compound	symmetry	functional	volume [Å³ per atom]
tetragonal Ca2Mo2O12ReTl	I41/a	r2SCAN	14
Hf2Zr5B4N4	R-3m	r2SCAN	12